formula	space group	system	functional	remark	result	experiment
tetragonal CaCu2Sn2	P4/nmm, tetragonal	(211) surface plane	r²SCAN	-	surface energy 0.89 J/m2	-
monoclinic MnGe2Se4	C2/m, monoclinic	-	HSE06	-	calculated least direct gap 0.52 eV	-
orthorhombic InGa2N3	Cmc2_1, orthorhombic	-	evGW0	-	calculated band gap 2.39 eV	-
orthorhombic KCaCl3	Cmcm, orthorhombic	-	HSE06	-	calculated least direct gap 6.84 eV	-
hexagonal Ti3Co2Ga3	P-62m, hexagonal	-	r²SCAN	-	shear modulus 84 GPa; Young's modulus 212 GPa	-
stannite Cu2ZnSiTe4	-	-	the study of doping limits (r²SCAN+rVV10, against HSE06's band edges)	-	n-type doping limit below the conduction-band bottom 0.698 eV; p-type doping limit above the valence-band top -0.13 eV	-
monoclinic ordered AgIn0.5Ga0.5O2	P2/m, monoclinic	-	r²SCAN	-	shear modulus 39 GPa; Young's modulus 107 GPa	-
orthorhombic Cd2SiAs4	Pnma, orthorhombic	(001) surface plane	r²SCAN	-	ionization energy 4.99 eV	-
tetragonal ZnSnSb2	I-42d, tetragonal	-	r²SCAN	-	density 5.63 g/cm³; energy above competing phases -38 meV/atom; cohesive energy 2.57 eV/atom	density = 5.752 g/cm³ (chalcopyrite, X-ray)
hexagonal La3NbSb5	P6_3/mcm, hexagonal	-	r²SCAN+rVV10	-	volume 27.6 Å³/atom	-
tetragonal ordered Tl2Te0.5Se2.5	I4/m, tetragonal	-	HSE06	-	calculated band gap 0.00 eV	-
CsHgSbSe3	Cmc21	(100) surface	r²SCAN+rVV10	-	surface energy 0.31 J/m2	-
Tl2ZnGeTe4	I-42m	(110) surface	r²SCAN+rVV10	-	surface energy 0.31 J/m2	-
hexagonal BiAuO2	P6_3/mmc, hexagonal	(11-20) surface plane	r²SCAN	-	ionization energy 4.25 eV	-
tetragonal Mg5Ag3	I4/mcm, tetragonal	(112) surface plane	r²SCAN	-	surface energy 0.93 J/m2	-
Ag3Cd	I4/mmm	-	r²SCAN+rVV10	-	volume 17.6 Å³/atom	-
rhombohedral Sc3TiO6	R-3, rhombohedral	-	r²SCAN	the magnetic order is undecided	net magnetic moment 0.10 μB/atom	-
trigonal ordered In0.5Ga0.5Se0.5S0.5	P-3m1, trigonal	-	vdW-DF3-opt2	-	density 4.78 g/cm³; energy above competing phases 37 meV/atom	-
orthorhombic Ag2AuInBi2	Cmcm, orthorhombic	-	r²SCAN+rVV10	-	density 10.79 g/cm³; energy above competing phases 112 meV/atom; cohesive energy 2.96 eV/atom; states at Fermi level 0.35 per eV per atom	-
La16Ni7TiIr8O48	P-1	-	r²SCAN+U	the magnetic order is undecided	net magnetic moment 0.05 μB/atom	-
tetragonal Y4Ga2O	I4/mmm, tetragonal	-	r²SCAN	-	net magnetic moment 0.00 μB/atom	-
cubic Zr6In2N	Fm-3m, cubic	F(i)	r²SCAN	-	binding energy of one added F atom 3.65 eV; volume that one added F atom takes up 4.9 Å³; change of the cell's net moment with one F atom added -7.96 μB	-
tetragonal Ti2Ta2In	I4/mmm, tetragonal	(001) surface plane	r²SCAN	-	surface energy 1.56 J/m2	-
triclinic CuZn3InS5	P1, triclinic	-	r²SCAN	-	formation energy -0.83 eV/atom	-
orthorhombic Sr2CrO4	Immm, orthorhombic	-	r²SCAN+U	-	density 5.30 g/cm³	-
monoclinic InGa2Sb3	Cc, monoclinic	(010) surface plane	r²SCAN	-	adsorption energy of whole CH4 in r2SCAN -0.09 eV	-
monoclinic Mg4Mo2O9	C2/c, monoclinic	-	r²SCAN+U	-	calculated band gap 1.45 eV	-
CoNi7Si8	P-1	-	r²SCAN+rVV10	-	net magnetic moment 0.00 μB/atom	-
PtIn6Ga2O8	Fm-3m	neutral O vacancy, O-rich	r²SCAN	-	formation energy 4.65 eV	-
orthorhombic Mg6GaGe2	Immm, orthorhombic	-	r²SCAN	-	bulk modulus 52 GPa	-
monoclinic ordered Zr3W0.875Mo0.125N6	Cm, monoclinic	-	r²SCAN	-	net magnetic moment 0.00 μB/atom	-
Cd2P2Se6	R-3	-	vdW-DF-cx	-	volume 24.2 Å³/atom	-